Calculated properties

We ran DFT-LDA on wurtzite Al0.67Sc0.33N in which Mg replaces 2.08% of the cations and O replaces 2.08% of the anions (unstressed, disorder represented by a single Al31Sc16MgN47O quasirandom cell) and found that its ε_⊥(0) relative to c at fixed strain is 9.75 and its ε_33^S (static) is 14.01.